| compound | symmetry | system | method | remark | result |
|---|---|---|---|---|---|
| ScInSSe | R3m | - | DFT-PBEsol | - | frequency of the lowest Γ-point optical mode (negative values denote imaginary frequencies) 49.54 cm⁻¹ |
| CuNi | I4_1/amd, no. 141 | using the AuCu cell parameters | DFT-PBEsol | - | c-axis unscreened plasma energy 4.358 eV; (ρλ)_avg over directions 9.148 10⁻¹⁶ Ω m²; bulk resistivity × MFP, basal plane 9.017 10⁻¹⁶ Ω m²; ρλ product along [001] 9.423 10⁻¹⁶ Ω m² |
| Al2InAs3 | Imm2, no. 44 | -1.2% equibiaxial strain in (001) | DFT-PBEsol | - | frequency of the lowest Γ-point optical mode (negative values denote imaginary frequencies) 63.28 cm⁻¹; average κ_L at 300 K 19.38 W m-1 K-1; isotopically pure lattice thermal conductivity κ_pure at 300 K, averaged over x, y and z 19.41 W m-1 K-1 |
| PtCu3Mo4 | Cmm2, no. 35 | - | DFT-PBEsol | - | ΔE_f 0.08 eV atom⁻¹ |
| Si3Ge2Sn | I-4m2 | +2.4% uniaxial strain along [001] | GFN1-xTB (tight binding) | - | cell volume per atom 24.3 A^3/atom |
| Ni6HfGe | P-6m2, no. 187 | - | AM05 | - | cell volume per atom 11.7 A^3/atom |
| Sc2S2Se | R-3m, no. 166 | - | DFT (LDA) | without LO-TO splitting | maximum zone-center phonon frequency (no LO-TO splitting) 353 cm⁻¹ |
| zirconium disulfide (ZrS2) | P6_3mc, no. 186 | - | r²SCAN+D3(BJ) | - | cell volume per atom 23.0 A^3/atom |
| Zr3CN | R32, no. 155 | - | DFT-PBEsol | - | cell volume per atom 14.6 A^3/atom |
| BiCaKI6 | P312, no. 149 | - | DFT-r2SCAN | - | average electron effective mass 1.06 m_e |
| Ga3Ti4Si5 | Cm, no. 8 | - | DFT-r2SCAN | - | cell volume per atom 14.8 A^3/atom |
| AgCaSrBa2 | P4/mmm, no. 123 | - | PET-OMat-S (machine-learned potential) | without LO-TO splitting | maximum zone-center phonon frequency (no LO-TO splitting) 187 cm⁻¹ |
| TiMo2Ru | Immm | on the lattice of TiV2Ru | DFT-PBEsol | - | electrical resistivity at 300 K 8.1 μΩ-cm |
| GaTaHfC | P-3m1, no. 164 | +1% equibiaxial strain in (11-20) | DFT-PBEsol | - | average DOS within approximately ±0.2 eV of the Fermi level 0.281 states/eV per atom; E_strained − E_unstrained 3.328 meV/atom; mean in-plane stress σ_∥ (positive = tensile) 3.571 GPa |
| PdCuP | F-43m, no. 216 | - | DFT-r2SCAN | - | length of lattice vector a 5.583 angstrom; crystal density 7.670 g/cm3; ⟨d_NN⟩ 2.417 angstrom |
| HfNiCuIn | F-43m | -3% biaxial strain in the (001) plane, other dimensions held | DFT-PBEsol | without LO-TO splitting | maximum zone-center phonon frequency (no LO-TO splitting) 210 cm⁻¹ |